First-principles data

1. As1 Hf2 Te2 (R-3m): r²SCAN+rVV10 formation energy per atom -1.06 eV/atom
2. Ba1 Ca3 I8 (R-3m): r²SCAN+rVV10 formation energy per atom -1.87 eV/atom
3. ZrAs (Fm-3m): r2SCAN formation energy per atom -1.27 eV/atom
4. AgNiF5 (C2/c): r²SCAN+U formation energy per atom -1.65 eV/atom
5. AgGaS1.8Te0.2 (I-42d), chemically disordered alloy: r²SCAN+rVV10 formation energy per atom -0.58 eV/atom
6. O9 P2 Se2 (Cc): r2SCAN formation energy per atom -1.43 eV/atom
7. As3 Mg2 P1 Sn2 (C2): r²SCAN+rVV10 formation energy per atom -0.40 eV/atom
8. Fe1 Te2 Zr6 (P-62m): r2SCAN formation energy per atom -0.55 eV/atom
9. Ba3MgIr2O9 (P63/mmc): r2SCAN formation energy per atom -2.15 eV/atom
10. SrMo0.75W0.25O4 (I4_1/a), chemically disordered alloy: r2SCAN formation energy per atom -2.80 eV/atom
11. Cu(IO3)2·2H2O (P2_1/c): r²SCAN+rVV10 formation energy per atom -0.70 eV/atom
12. Cs1 Hg1 K1 Rb3 (P2_1/m): r2SCAN formation energy per atom -0.07 eV/atom
13. P5 Sb1 (Cm): r²SCAN+rVV10 formation energy per atom 0.10 eV/atom
14. Rh0.5Co0.5Ga (Pm-3m), chemically disordered alloy: r2SCAN formation energy per atom -0.45 eV/atom
15. Ni0.875Mg0.125O (Fm-3m), random alloy: r²SCAN+U formation energy per atom -1.46 eV/atom
16. V0.133Al0.867Sb (F-43m), chemically disordered alloy: r²SCAN+rVV10 formation energy per atom -0.15 eV/atom